In3AsP2 (No. 9); r2SCAN+rVV10; formation energy -0.35 eV atom⁻¹
SrVOSe2 (No. 12); DFT-r2SCAN; formation energy -1.91 eV atom⁻¹
Co2MnS4 (No. 227); DFT-r2SCAN; formation energy -0.68 eV atom⁻¹
Na3MoN3 (No. 9); DFT-r2SCAN; formation energy -0.55 eV atom⁻¹
Ba2(BO3)Br (No. 164); DFT-r2SCAN; formation energy -2.96 eV atom⁻¹
BaFe2S3 (No. 6); DFT-r2SCAN; formation energy -1.24 eV atom⁻¹
Zr6O11 (No. 25); DFT-r2SCAN; formation energy -3.56 eV atom⁻¹
SrZrSiO5 (No. 15); DFT-r2SCAN; formation energy -3.43 eV atom⁻¹
Nd(OH)2Cl (P21/m); DFT-r2SCAN; formation energy -2.28 eV atom⁻¹
CaMgNiH4 (No. 198); DFT-r2SCAN; formation energy -0.48 eV atom⁻¹
scheelite lithium yttrium tetrafluoride; DFT-r2SCAN; formation energy -4.06 eV atom⁻¹
Gd2O2Se (P-3m1); DFT-r2SCAN; formation energy -3.34 eV atom⁻¹
Bi2InS4 (Pbam); r2SCAN+rVV10; formation energy -0.44 eV atom⁻¹
NaCoZr2F11 (No. 12); r2SCAN+U; formation energy -3.60 eV atom⁻¹
Al2TeSCl2 (No. 8); r2SCAN+rVV10; formation energy -1.26 eV atom⁻¹
NaY(BH4)4 (Cmcm); DFT-r2SCAN; formation energy -0.33 eV atom⁻¹